{"compound": "Mg2ZnV2O8", "space_group": "Cmce", "method": "HSE", "calculated energy gap [eV]": 4.91}
{"compound": "barite (barium sulfate)", "method": "BSE on r²SCAN", "sulfur K-edge XANES linear dichroic signal [Mb]": 0.71, "BSE core-exciton binding energy of the first S K-edge peak [eV]": 2.6}
{"compound": "TaO2Br (tantalum dioxybromide)", "space_group": "P4/mmm, no. 123", "method": "r²SCAN", "calculated energy gap [eV]": 2.22}
{"compound": "Sr2Te5Cl2", "space_group": "P21/c", "method": "r²SCAN, for the best-conducting or the mean polarisation", "remark": "above a zero of ε1 at 4.69 eV that is too damped to count", "lowest plasmon energy for the electric field along the most conductive direction or averaged over directions [eV]": 12.54}
{"compound": "AlGa3Sb4", "space_group": "I-42m, no. 121", "method": "r²SCAN+rVV10", "bulk modulus [GPa]": 56}
{"compound": "AlZnF5", "space_group": "C2/c, no. 15", "method": "DD-r²SCANH with spin-orbit coupling", "excess of the smallest direct bandgap over the fundamental bandgap at the DD-r2SCANH level [eV]": 0.01}
{"compound": "Au2BaGeS4", "space_group": "I222, no. 23", "method": "r²SCAN", "volume per atom [Å^3/atom]": 25.4}
{"compound": "Nb5BeSi2", "space_group": "I4/mcm", "method": "r²SCAN", "heat of formation [eV per atom]": -0.50}
{"compound": "ScMn3O6", "space_group": "P-1, no. 2", "method": "r²SCAN", "largest atomic magnetic moment [Bohr magnetons]": 3.37, "saturation magnetization [T]": 0.00, "energy gain of the FM state over the most stable alternative spin configuration [meV per magnetic atom]": -11}
{"compound": "CoBe2CuO4", "space_group": "P-3m1, no. 164", "method": "r²SCAN+U", "G [GPa]": 106, "modulus of elasticity [GPa]": 274}
{"compound": "WMoAlB2", "space_group": "Cmcm", "method": "r²SCAN", "G [GPa]": 149, "modulus of elasticity [GPa]": 377}
{"compound": "Fe5TiSi4", "space_group": "R-3m, no. 166", "method": "r²SCAN", "magnetic moment per atom [μB/atom]": 0.00}